DFT results

formula, case, method, remark, "core-level O 1s binding-energy shift (relative to its element's mean in the defect-free film, mean over 27 sites) [eV]", "core-level O 1s binding-energy shift (relative to its element's mean in the defect-free film, lowest of 27 sites) [eV]", "core-level O 1s binding-energy shift (relative to its element's mean in the defect-free film, highest of 27 sites) [eV]", scatter (1σ) of the core-level O 1s binding-energy shift (over 27 sites) [eV], "core-level O 1s binding-energy shift (relative to its element's mean in the defect-free film, mean over the 3 sites where it's bonded to 2 Ga and 2 Zn) [eV]", "core-level O 1s binding-energy shift (relative to its element's mean in the defect-free film, mean over the 6 sites where it's bonded to 1 In, 1 Ga and 1 Zn) [eV]"
melt-quenched amorphous InGaZnO4 (quench rate 3 K/ps), O atom (of those within 4 Å) whose 1s level changes most at an O vacancy (charge 0), HSE06 ΔSCF on r2SCAN geometries, not checked against measurements; a learned potential made the glass; some sites may ionize in a larger cell; some sites include a lasting rearrangement of the glass, -0.12, -0.81, 1.01, 0.48, 0.53, -0.43